{"formula": "TlGe3SbTe5", "sg": "Cm, #8", "xc": "r²SCAN+rVV10", "G-modulus [GPa]": 17, "elastic modulus (E) [GPa]": 44}
{"formula": "half-Heusler LiMgBi", "xc": "DFT-r2SCAN", "G-modulus [GPa]": 25, "elastic modulus (E) [GPa]": 61}
{"formula": "Hf15CdGe16", "sg": "Cm, #8", "xc": "DFT-r2SCAN", "G-modulus [GPa]": 56, "elastic modulus (E) [GPa]": 148}
{"formula": "NiIrSi", "sg": "Pnma, #62", "xc": "DFT-r2SCAN", "G-modulus [GPa]": 78, "elastic modulus (E) [GPa]": 211}